Simulation summary

Q: What does CHGNet 0.3.0 (machine-learned potential) give for YFeCu (space group Imma) (+2% biaxial strain in the (001) plane)?
A: The volume is 17 Å³/atom.